Calculated properties

BaPdCuSb2 (space group P4/nmm), C_i⁰ center, 30-atom cell / HSE06 / mean density of states in a window of roughly ±0.4 eV centred on EF 0.337 states/eV per atom
ZrIrIn5 (space group P4/mmm), Y_Zr center, 1 in 4 / PBEsol / mean density of states in a window of roughly ±0.4 eV centred on EF 0.416 states/eV per atom
2H-NbS2, Gd_Nb center, 1 in 8 / HSE06+D3(BJ) / mean density of states in a window of roughly ±0.4 eV centred on EF 0.251 states/eV per atom / spin polarization near the Fermi level 44.32 % / maximum spin magnetic moment on a single atom 7.020 μB
HfZr12Al3 (space group P4/mmm) / r2SCAN / mean density of states in a window of roughly ±0.4 eV centred on EF 0.993 states/eV per atom
TiO (space group P-62m), Zn_Ti center (6-fold site), 1 in 18 / r2SCAN / mean density of states in a window of roughly ±0.4 eV centred on EF 0.185 states/eV per atom
1T-ZrTe2 (space group P-3m1), Rh substituting for Zr, 1 in 9 / TASK / mean density of states in a window of roughly ±0.4 eV centred on EF 0.194 states/eV per atom
NaCaTa2N4 (space group P2/m) / BEEF-vdW / mean density of states in a window of roughly ±0.4 eV centred on EF 0.258 states/eV per atom
TiIrSi (space group P-6m2) / r2SCAN / mean density of states in a window of roughly ±0.4 eV centred on EF 0.645 states/eV per atom / Hill-averaged shear modulus GH 87.15 GPa / aggregate Young's modulus Y (VRH) 231.2 GPa / C11 404.3 GPa / C12 256.5 GPa / C13 96.04 GPa
GdOs2Si2 (space group I4/mmm), Mo_Os center, 1 in 10 / PBEsol+U+SOC / mean density of states in a window of roughly ±0.4 eV centred on EF 0.609 states/eV per atom / total spin magnetic moment of the cell 35.53 μB / maximum spin magnetic moment on a single atom 6.871 μB / largest single-atom μ_orb (magnitude) 0.005 μB
D011 NiAl3, Fe_Al center (3-fold site), 4.17% Fe / HSE03 / mean density of states in a window of roughly ±0.4 eV centred on EF 0.273 states/eV per atom / spin polarization near the Fermi level -1.55 % / total spin magnetic moment of the cell 2.825 μB / maximum spin magnetic moment on a single atom 2.897 μB
Sc2Pt3CuSi4 (space group P-4m2), Co_Pt center (12-fold site), 1 in 12 / HSE06 / mean density of states in a window of roughly ±0.4 eV centred on EF 0.381 states/eV per atom
TiNbCo4Al2 (space group P-4m2) / HSE12s / mean density of states in a window of roughly ±0.4 eV centred on EF 0.615 states/eV per atom
Hf2VGe2 (space group P4/mbm) / LAK / mean density of states in a window of roughly ±0.4 eV centred on EF 0.524 states/eV per atom
BaIr4Si4 (space group I4/m), Al_Si center, 1 in 12 / r2SCAN / mean density of states in a window of roughly ±0.4 eV centred on EF 0.263 states/eV per atom
Ta4Pt5Zn (space group P4/mmm), Pd_Pt center (site 1 of 3), 20% Pd / r2SCAN / mean density of states in a window of roughly ±0.4 eV centred on EF 0.504 states/eV per atom
Mo4GaS8 (space group F-43m) / HSE06 (remark: doubtful: the cells may differ in a second way, such as a distortion that only some of them made, so their differences needn't come from the stated change) / mean density of states in a window of roughly ±0.4 eV centred on EF 0.319 states/eV per atom